DFT results

| crystal | system | functional | remark | thermochemical threshold at 0 K [eV] |
|---|---|---|---|---|
| gas-phase dissociative ionization e⁻ + iPr-amd → CH3CHNC(CH3)NCH(CH3)2⁺ + CH3 + 2 e⁻ | parent molecule: the neutral radical of the N,N'-diisopropylacetamidinato ligand | PBE0-D3(BJ)//ωB97X-D3(BJ) | not checked against measurements | 8.95 |
| the gas-phase dissociative electron attachment e⁻ + Sn(allyl)2 → Sn(allyl)⁻ (rearranged) + allyl | - | r²SCAN-D4//ωB97X-D3(BJ) | not checked against measurements | 0.81 |
| the gas-phase ion-pair formation e⁻ + TaI → Ta⁺ + I⁻ + e⁻ | - | CCSD(T)//ωB97X-D3(BJ) | not checked against measurements; a ground state's spin is unsure; an atom's spin-orbit lowering may be too small | 6.99 |
| the gas-phase dissociative electron attachment e⁻ + HfCl3(OSiMe3) → HfCl3 + OSiMe3⁻ | - | PBE0-D3(BJ)//ωB97X-D3(BJ) | not checked against measurements | 3.30 |
| gas-phase dissociative ionization e⁻ + AlCpCl2 → AlCl2 + Cp⁺ + 2 e⁻ | - | r²SCAN-D4//ωB97X-D3(BJ) | not checked against measurements | 11.44 |
| gas-phase reaction e + Sc(SiH3)Cl2 → SiH3⁺ + ScCl2 + 2e | - | B2GP-PLYP-D3(BJ)//ωB97X-D3(BJ) | not checked against measurements | 10.54 |
| dipolar dissociation (DD) channel e⁻ + P(NCO)3 → [NCO]⁻ + [P(NCO)2]⁺ + e⁻ (gas phase) | - | r²SCAN-D4//ωB97X-D3(BJ) | not checked against measurements | 8.00 |
| the gas-phase ion-pair formation e⁻ + SiF4 → SiF3⁺ + F⁻ + e⁻ | - | B2GP-PLYP-D3(BJ)//ωB97X-D3(BJ) | not checked against measurements | 12.70 |
| gas-phase ion-pair formation e⁻ + GeF4(NMe3) → GeF4⁻ + NMe3⁺ + e⁻ | - | B2GP-PLYP-D3(BJ)//ωB97X-D3(BJ) | not checked against measurements | 7.34 |
| gas-phase ion-pair formation e⁻ + Si(NMe2)2(OMe) → Si(NMe2)2⁺ + OCH3⁻ + e⁻ | - | PBE0-D3(BJ)//ωB97X-D3(BJ) | not checked against measurements | 8.82 |
| gas-phase DEA pathway of TiF4(OH2) with TiF4⁻ as the ionic fragment and H2O as the neutral fragment | - | ωB97M-V//ωB97X-D3(BJ) | not checked against measurements | -1.28 |
| dissociative electron capture by gaseous WF4Cl to give WF3Cl⁻ and atomic fluorine | - | r²SCAN-D4//ωB97X-D3(BJ) | not checked against measurements | 2.91 |